Simulation summary

Q: What does r²SCAN give for a Cl substitutional on P in zinc-blende gallium monophosphide (space group F$\bar{4}$3m) (uncharged defect, chlorine relaxed away from the ideal site)?
A: The d(Cl–Ga) for the 2 closest Ga neighboring Cl or its starting site is 2.38 angstrom and the chlorine–gallium separation for the 3rd to 4th closest Ga atoms in the combined coordination environment of Cl and its starting site is 2.90 angstrom.